DFT results

LaZnGe (P6$_{3}$/mmc) by PBEsol+SOC => near-Fermi-level density of states (DOS, window half-width ≈ 0.2 eV) 0.724 states/eV per atom